| compound | system | method | remark | C_Q(⁷¹Ga) [MHz] |
|---|---|---|---|---|
| low-density non-crystalline InGaZnO4 (mass density 5.24 g/cm³) | Ga atom (bonded to 4 O; 3.77 Å from the defect) at interstitial H (charge +1; as a hydroxyl; nearest metals Zn at 2.6 Å, In at 2.6 Å, In at 2.7 Å, Zn at 2.9 Å and Zn at 3.1 Å) | HSE06 on r2SCAN geometries | such values missed their lab check; a learned potential made the glass | 23.2 |